SnSi2Ge (Fmm2) was studied in PW91, where its E_mix (ref. SnSi3 and SnGe3, both Fmm2) equals 12.38 meV per atom.